When the reaction Sn* + CH3CN(g) → Sn(CH3CN)* at a top Sn atom (originally bonded to 6 F) on (001) SnF4 surface (1.65 nm² slab cell) is calculated with RPBE//r²SCAN+rVV10 (remark: not checked against measurements), the ligand uptake energy (negative = exothermic) is -0.70 eV.

We ran RPBE on rescaled r²SCAN geometries on a freestanding 3.02-nm-thick (111)-oriented thin film of cubic AlSc (#221) (31-layer slab, Al-terminated on both sides) (remark: not checked against measurements) and found that its energy per atom relative to the bulk crystal at 0 K (excess atoms referenced to Al metal) is 0.109 eV/atom and its E_excess/A_nominal at 0 K (surplus atoms vs. metallic Al) is 1.34 J/m^2.